Calculated properties

tetragonal perovskite SnSrO3, -2.4% [110] uniaxial strain by hybrid DFT (HSE06) => a-axis lattice constant 5.621 angstrom, length of lattice vector c 8.270 angstrom, volumetric mass density 6.468 g/cm³, average distance from each atom to its closest neighbor 2.146 angstrom, d_min(O–first shell) 2.010 angstrom, first-shell O bond distance (max.) 2.068 angstrom [experiment: unstrained SnSrO3 (orthorhombic, Pnma): density = 6.56 g/cm³ (powder, X-ray density)]
CuGa4AlTe8 (copper gallium aluminum telluride) in P-42m, -3% [001] uniaxial strain by DFT (PBEsol) => average volume per atom 29.1 Å^3/atom